{"compound": "monoclinic Ti3CS3", "space_group": "P2_1/m, monoclinic", "method": "r2SCAN", "⟨q_Bader⟩(Ti) [e]": 1.73, "⟨q_Bader⟩(C) [e]": -2.02, "⟨q_Bader⟩(S) [e]": -1.06}